At the ωB97X-D3(BJ) level, gaseous GeH3I⁺ (doublet, cation of: iodogermane) shows a centre-to-ligand Ge–H distance of 1.516 Å, a r(Ge-I) of 2.638 Å, a H-Ge-H bond angle (min.) of 117 deg, a maximum H-Ge-H angle of 118 deg, a narrowest H–Ge–I angle of 96 deg and a widest H–Ge–I angle of 101 deg.

At the r2SCAN+rVV10 level, the P21/c monoclinic phase of ZrO2 with Al dopants on 12.5% of cation sites and Ta co-dopants on 12.5% (stress-free, one quasi-random Zr24Al4Ta4O64 cell) shows a CN_eff(Al) of 5.2, a mean bond distance of Al to its bonded neighbours of 1.926 Å, a CN_eff(Zr) of 6.5, a mean bond distance of Zr to its bonded neighbours of 2.127 Å, a CN_eff(Ta) of 6.3 and a mean bond distance of Ta to its bonded neighbours of 2.028 Å.

At the ωB97M-V//ωB97X-D3(BJ) level, gaseous [InBr3]2 (name: indium tribromide dimer) (remark: not checked against measurements) shows a vertical ionization energy of 10.70 eV, an adiabatic ionization energy (rearranged cation) of 9.73 eV, a vertical electron affinity (VEA) of 1.33 eV, an adiabatic electron affinity of 2.76 eV and a vertical detachment energy of the anion of 4.17 eV.

At the r2SCAN+rVV10 level, HCl-treated amorphous InGaZnO4 (bare before treatment, 6.0 HCl/nm² adsorbed) (1.16 nm² cell) (remark: a rebuilt layer, which a real surface needn't reach; one patch of a glass that a learned potential made) shows a broken backbonds per supercell of 7.

At the r2SCAN+rVV10 level, the reaction N-Hf(NH2)2(NEtMe)* + NH3 → N-Hf(NH2)3* + HNEtMe (co-reactant's ligand exchange; following N-H* + Hf(NEtMe)4 → N-Hf(NEtMe)3* + HNEtMe and then N-Hf(NEtMe)3* + NH3 → N-Hf(NH2)(NEtMe)2* + HNEtMe and then N-Hf(NH2)(NEtMe)2* + NH3 → N-Hf(NH2)2(NEtMe)* + HNEtMe; the grafted Hf is bonded to one NH and one NH2 of the surface) on β-Si3N4(0001) with 6.0 NH2 and 6.0 NH per nm² (1.50 nm² cell) shows a zero-point correction to Ea from the adsorbed state of -0.14 eV, a zero-point vibrational contribution to the energy of the activated complex, relative to the separated reactants of -0.05 eV, a ΔZPE_ads before reaction of 0.09 eV and a zero-point vibrational energy (ZPVE) correction to the reaction energy between separated reactants and separated products of 0.07 eV.

At the PBEsol on rescaled r2SCAN geometries level, a freestanding 0.75-nm-thick (100)-oriented thin film of Al1 Ru1 in Pm-3m (5 atomic layers, both faces Al-terminated, 300 K, current along [011]) (remark: not checked against measurements) shows a Sharvin conductance per width GSh/W at a Fermi-level offset of -0.2 eV of 6.04 G₀/nm, a Sharvin conductance per width GSh/W at a Fermi-level offset of -0.1 eV of 5.31 G₀/nm, a Sharvin conductance per width GSh/W at a Fermi-level offset of +0.1 eV of 4.33 G₀/nm and a Sharvin conductance per width GSh/W at a Fermi-level offset of +0.2 eV of 4.09 G₀/nm.

According to DFT-r2SCAN, an O atom (bonded to 3 In and 1 Ga; 3.05 Å from the defect) at an O vacancy (charge +2; the missing O was bonded to 3 In and 1 Ga; nearest metals Ga at 2.1 Å, In at 2.2 Å, In at 2.6 Å, In at 2.6 Å and Ga at 3.3 Å) in amorphous InGaO_x (In/Ga = 2/1) (remark: not checked against measurements; a learned potential made the glass; without the cell's charged background, about 0.2 eV higher per unit of positive charge; with the core hole its sign may differ) has an initial-state O 1s core-level shift (CLS) from the mean O binding energy in the defect-free film of 0.31 eV and an initial-state ΔBE(O 1s) vs. the same atom without the defect of 0.23 eV.

At the r2SCAN on r2SCAN+rVV10 geometries level, a surface Ru atom (bonded to 9 Ru, and to N of the adsorbate; 1.1 Å below the adsorbate-free surface's top heavy atom) beside intact adsorbed NF3 on (2×2)-O_hcp/Ru(0001) at θ_O = 0.25 (coverage 0.99 per nm²) (remark: at best metastable, as a reacted form is lower) shows a ground-state Bader charge of Ru of 0.07 e and a final-state partial charge on Ru from Bader analysis, including the charge of the core hole of -0.21 e.

According to optB88-vdW//rev-vdW-DF2, SiCl3I_ads → SiCl3_ads + I_ads on silicon-terminated NiSi2(111) (remark: not checked against measurements) has a surface reaction energy ΔE, each adsorbate in its own cell of -1.22 eV.

At the harmonic transition-state theory on RPBE//rev-vdW-DF2 level, the reaction Sc(Me-amd)* → Sc(CH3NC(CH3)NCH2)* + H* on Sc/Si-terminated ScSi(010) (axes c < a < b) (Me-amd: N,N'-dimethylacetamidinate) (remark: the barrier may be too low, as DFT didn't follow the whole path) shows a log10 kb (s⁻¹ per site, unit coverages) at 300 °C of 4.6.

At the rev-vdW-DF2 level, the reaction SiN(C(CH3)(NCH3))(CH3)* → Me-amd* + Si* on Co/Si-terminated CoSi(100) (Me-amd: N,N'-dimethylacetamidinate) (remark: this method missed its lab check; no saddle, as the path falls straight to the products) shows a proposed-path barrier height above the adsorbed initial state of 0.09 eV.

At the HSE06 (partly with r2SCAN force constants) + T-matrix and Boltzmann transport level, a Ni interstitial in cubic GaAs (neutral, 1e20 defects/cm³) (remark: the same calculation in r2SCAN missed its lab check) shows a kL (T = 200 K) of 38.6 W m-1 K-1, a kL (T = 400 K) of 21.6 W m-1 K-1 and a kL (T = 600 K) of 15.1 W m-1 K-1.

According to r2SCAN-D4//ωB97X-D3(BJ), the gas-phase dissociative ionization e⁻ + RhCp(PH3) → RhCp + PH3⁺ + 2 e⁻ (remark: not checked against measurements; a ground state's spin is unsure) has a thermochemical threshold Eth(0 K) of 11.49 eV.

According to DFT-HSE06, wurtzite GaN with 4.17% Mg and 2.08% Ta on the cation sublattice (stress-free, one quasi-random Ga45Mg2TaN48 cell, single domain) (remark: not checked against measurements) has a piezoelectric stress coefficient e33 of 0.83 C m⁻², a piezoelectric stress coefficient e31 of -0.41 C m⁻², a piezoelectric stress coefficient e15 of -0.28 C m⁻² and a thin-film piezoelectric stress constant e31,f (clamped) of -0.63 C m⁻².

At the PW6B95-D3(BJ)//ωB97X-D3(BJ) level, the gas-phase reaction HfI4 + cyclo[OSiH2OSiH2OSiH2] → Hf(OSiH2OSiH2OSiH2I)I3 (second reactant: a molecular model of a siloxane ring of three Si; surface modeled: silica) (remark: not checked against measurements; the new group bends back onto the metal, which a surface may not allow; the bond is only partly broken in the product) shows a ΔH_rxn at 298 K of -26.5 kJ mol⁻¹.

According to PBE0-D3(BJ) on r2SCAN+rVV10 geometries, the reaction B-N + H2 → B-H + H-N of one molecule with one B-N bond in amorphous SiBCN network in which 8% of the atoms are hydrogen (simulation cell Si28B24N54C8H10) (lowest found in a search over such bonds) (remark: the same calculation in r2SCAN+rVV10 missed its lab check on reaction energies; the glass is a bond-switching model; this glass's gap and easiest reactions may be those of defects) has an E(product) − E(empty glass) − E(free molecule) of -1.62 eV.

According to r2SCAN with HSE06 band edges, an O interstitial in B3 AlAs (remark: a lower state may be missing) has a transition level (0/2-) above Ev of 1.05 eV and a transition level (0/2-) below Ec of 1.03 eV.

At the DFT-HSE06 level, Si-site Zn in N2 O1 Si2 in Cmc21 (charge -1, spin 1/2, about C1 symmetry, nucleus: Zn with 1 O at 1.85 Å and 3 N at 1.91 to 2.03 Å, part of the defect, 2.03 Å from the atom with the most spin) (remark: the isotropic part lacks core polarization) shows an a_iso(⁶⁷Zn) of -15.3 MHz and a Zn-67 anisotropic HFCC A_dip (A∥ = A_iso + 2A_dip) of -3.06 MHz.

According to DFT-r2SCAN, a Ga atom (bonded to 5 O at 1.83 to 2.06 Å) in amorphous GaZnO_x (Ga/Zn = 2/1) (defect-free, quenched sample 1) (remark: such values missed their lab check; a learned potential made the glass) has a C_Q (e²qQ/h) of ⁷¹Ga of -11.0 MHz and a quadrupole asymmetry parameter η of 0.50.

According to r2SCAN+rVV10, the nonpolar Pbcn phase of Hf0.5Zr0.5O2 with 3.12% cation-site Gd and 1.56% anion-site F substitution (stress-free, one quasi-random Zr16Hf15GdO63F cell) has a CN_eff(Gd) of 6.0, a mean bond distance of Gd to its bonded neighbours of 2.263 Å, a CN_eff(Hf) of 5.8, a mean bond distance of Hf to its bonded neighbours of 2.081 Å, a CN_eff(Zr) of 5.7 and a mean bond distance of Zr to its bonded neighbours of 2.095 Å.

According to rev-vdW-DF2, HCl_ads → Cl_ads + H_ads on the (321) surface of molybdenum (remark: not checked against measurements) has a surface reaction energy ΔE, each adsorbate in its own cell of -2.77 eV.

At the ωB97M-V//ωB97X-D3(BJ) level, the gas-phase dissociative electron attachment e⁻ + NiHBr → NiBr⁻ + H (remark: not checked against measurements; a ground state's spin is unsure) shows a thermochemical threshold Eth(0 K) of 0.91 eV.

According to B3LYP-D4/C-PCM, the Si–H bond-breaking reaction of SiH(GeH3)F–H, a cluster model for SiGe, with OH⁻(aq) (3 further explicit waters, etchant at 1 mol/L, associative path) (remark: this method missed its lab check; rough, as its top isn't a saddle) has a G(top) − G(bottom) at 25 °C for the two points that set the ωB97M-V barrier of 56.4 kJ mol⁻¹.

At the ωB97M-V//ωB97X-D3(BJ) level, the reaction AlH(CH3)2(g) + SiHCl3(g) → Al(SiCl3)(CH3)2(g) + H2(g) shows an Eckart tunnelling correction κ for the highest-energy TS at 100 °C of 2.7, an Eckart tunnelling correction κ for the highest-energy TS at 200 °C of 1.8, an Eckart tunnelling correction κ for the highest-energy TS at 300 °C of 1.5 and an Eckart tunnelling correction κ for the highest-energy TS at 400 °C of 1.3.